Computed values

When a (10$\bar{1}$) slab of Fe$_{3}$Al$_{8}$ [C2/c] is calculated with r2SCAN, the r²SCAN ΔE$_{ads}$(F) is -2.18 eV. When a (211) slab of La$_{3}$CTe [Pm$\bar{3}$m] is calculated with r2SCAN+rVV10, the surface energy per unit area is 0.75 J m-2. We ran G0W0 with the Bethe-Salpeter equation (from r2SCAN) on Hf$_{2}$SnO$_{5}$ [C2/c] and found that its G0W0-BSE energy of the first direct exciton is 3.66 eV and its computed electron–hole binding energy counted in the optical gap E$_{opt}$ is 0.50 eV. When BaSrSn$_{2}$Se$_{3}$S [P2$_{1}$] is calculated with r2SCAN, the formation enthalpy is -1.41 eV atom⁻¹. We ran r2SCAN+rVV10 on the (111) surface of As4S4 [C2/c] and found that its surface energy per unit area is 0.17 J m-2. When half-Heusler HfIrAs is calculated with r2SCAN, the ρ is 13.10 g/cc, the energy of cohesion is 6.48 eV atom⁻¹ and the electronic density of states at the Fermi level N(E$_{F}$) is 0.004 per eV per atom. When TlRhGeS4 [R-3] is calculated with r2SCAN, the ρ is 4.71 g/cc, the signed distance to the hull of all other phases (positive above) is 42 meV per atom and the energy of cohesion is 3.80 eV atom⁻¹. We ran BEEF-vdW on Au$_{2}$InAl$_{2}$Sn [P$\bar{4}$m2] and found that its formation enthalpy is -0.20 eV atom⁻¹. When Cd$_{2}$SiS$_{4}$ [I$\bar{4}$2m] is calculated with r2SCAN+rVV10, the ρ is 3.73 g/cc, the signed distance to the hull of all other phases (positive above) is 7 meV per atom and the energy of cohesion is 3.61 eV atom⁻¹. When the neutral V$_{\mathrm{Zn}}$ defect in Ba$_{2}$MgZnAs$_{2}$F$_{2}$ [P$\bar{4}$m2] is calculated with r2SCAN, the M$_{tot}$(with vacancy) − M$_{tot}$(pristine) is 0.00 μB. When Sb$_{4}$As$_{2}$Se$_{3}$ [C2/m] is calculated with the study of doping limits (r2SCAN+rVV10, against HSE06's band edges), the n-type Fermi-level limit below E$_{C}$ is 0.15 eV and the p-type pinning level E$_{pin}$ − E$_{VBM}$ is -0.05 eV. When a (0001) slab of NiPd$_{4}$Pt$_{8}$Al [R$\bar{3}$m] is calculated with r2SCAN, the vacuum work function is 5.12 eV. When GaAl3As4 [P-43m] is calculated with r2SCAN+rVV10, the formation enthalpy is -0.56 eV atom⁻¹. When LaBi$_{2}$SbS$_{6}$ [P2$_{1}$/m] is calculated with r2SCAN+rVV10, the ρ is 5.57 g/cc and the energy of cohesion is 3.99 eV atom⁻¹. We ran the study of doping limits (r2SCAN+rVV10, against HSE06's band edges) on Se$_{3}$S [C2] and found that its p-type pinning level E$_{pin}$ − E$_{VBM}$ is -0.56 eV. When Si2OSeS2 [P-4n2] is calculated with HSE06, the computed E$_{g}$ (direct) is 3.50 eV and the bandgap calculated with spin–orbit coupling (SOC) is 3.42 eV. When Nb$_{5}$Bi$_{2}$Te$_{2}$ [Pmna] is calculated with r2SCAN+rVV10, the magnetic moment is 0.00 μ_B/atom. We ran r2SCAN+rVV10 on La$_{3}$InO$_{6}$ [Cmc2$_{1}$] and found that its m*$_{DOS}$,e is 0.57 mₑ, its valence-band DOS effective mass is 8.01 mₑ, its minimum energy separation to the next conduction band for states near the CBM is 1.26 eV, its effective electron mass m$_{n}$* in the direction of lowest mass is 0.54 mₑ, its electron effective mass in the heaviest direction is 0.63 mₑ and its magnitude of the exchange splitting of the conduction band edge is 0.00 eV. We ran r2SCAN+D4 on Li$_{14}$Pt$_{5}$B$_{10}$C$_{10}$ [P3m1] and found that its formation enthalpy is -0.46 eV atom⁻¹. We ran r2SCAN on SrFeSi [P4/nmm] (no spin) and found that its volume per atom is 23.9 Å3/atom. We ran r2SCAN on K15In7Ir8O30 [P-1] and found that its volume per atom is 13.6 Å3/atom. When BaRh$_{2}$Sb$_{2}$ [P4/nmm] is calculated with r2SCAN+rVV10, the formation enthalpy is -0.79 eV atom⁻¹. We ran r2SCAN on SnTaO$_{3}$ [C2] and found that its modulus of rigidity is 37 GPa and its Young's modulus E is 95 GPa. We ran r2SCAN+rVV10 on GdBi17Sb6Se36 [Pm] and found that its compression modulus is 33 GPa. We ran r2SCAN on Al16AsP15 [P2/m] and found that its modulus of rigidity is 48 GPa and its Young's modulus E is 123 GPa. When the (11-1) surface of Ga15PbSnSb15 [Cm] is calculated with r2SCAN, the surface energy per unit area is 0.55 J m-2. We ran r2SCAN on cubic PdSe$_{2}$ and found that its formation enthalpy is -0.28 eV atom⁻¹. When Ag$_{7}$Nb$_{8}$O$_{24}$ [Pm] is calculated with r2SCAN (remark: the magnetic order is undecided), the maximum on-site magnetic moment is 0.37 μB, the magnetisation μ$_{0M}$ is 0.02 T, the Fermi-level spin polarization magnitude is 81 % and the energy of the lowest non-ferromagnetic order relative to the ferromagnetic state is -1 meV per magnetic atom. When Y10Hf13N24 [P-3m1] is calculated with r2SCAN, the modulus of rigidity is 147 GPa and the Young's modulus E is 362 GPa. When cesium sodium yttrium hydride (Cs2NaYH6) [Fm-3m] is calculated with PBEsol, at the ground state's structure, the estimated energy separation from the Ce³⁺ 5d state to the conduction band minimum is 0.91 eV. We ran r2SCAN on CaNb$_{3}$O$_{6}$ [Immm] and found that its formation enthalpy is -2.88 eV atom⁻¹. We ran r2SCAN on Ba$_{7}$Ir$_{2}$O$_{13}$ [P1] and found that its maximum on-site magnetic moment is 1.13 μB, its magnetisation μ$_{0M}$ is 0.00 T and its energy of the lowest non-ferromagnetic order relative to the ferromagnetic state is -17 meV per magnetic atom.